r2SCAN meta-GGA gives Pt2CoRh6 (space group C2/m, No. 12) a calculated band-gap energy of 0.00 eV.
HSE06 hybrid DFT gives a Mn_{Cd} center (site 3 of 3) in ordered Mg0.4Cd0.6S0.8Se0.2 (space group R3m, No. 160) (8.33% Mn) a cell parameter a of 4.127 Å, a cell length c of 50.59 Å, an average bond length at the dopant site (4 nearest neighbors) of 2.458 Å and a relative variation of the volume per atom of -0.638 %.
r2SCAN+SOC gives the (11-20) surface of Sc2AuGa3 (space group P3m1) (10.8 Å film) a D(E) averaged from about 0.2 eV below to about 0.2 eV above E_F of 0.507 states/eV per atom.
HISS gives the (111) surface of Rb2RuI6 (space group Fm-3m) (6.4 Å film) a calculated band-gap energy of 1.80 eV.
r2SCAN meta-GGA predicts that Ta substituting for Sc in Sc4C3 (space group I-43d) (1 in 16) has a calculated largest energy gap near the Fermi level of 0.461 eV and a calculated HOMO-LUMO gap of 0.000 eV.
HSE06 hybrid DFT predicts that a film, in (311) orientation, of Li2O (about 14 Å thick, with Na for the outermost Li) has a calculated band-gap energy of 2.39 eV.
r2SCAN meta-GGA predicts that a V_{Zn} (q = 0) center in Zn2Ni6C (space group Fm-3m, No. 225) (36-atom cell) has an average displacement of first-nearest-neighbor atoms away from the defect site of -0.012 Å and a largest host-atom relaxation distance of 0.048 Å.
r2SCAN+D3(BJ) predicts that an As_{S} center (site 2 of 2) in TaHf2S4Se2 (space group P-3m1, No. 164) (1 in 16) (remark: doubtful) has a ΔE_sub of 2.73 eV.